r2SCAN meta-GGA predicts that trigonal Li3Sc3Pd2Sn3 (P3m1) has a DOS(EF)/(mean DOS on the emptier side) of 0.24 and an electronic density of states (DOS) averaged over the emptier side of 0.38 per eV per atom.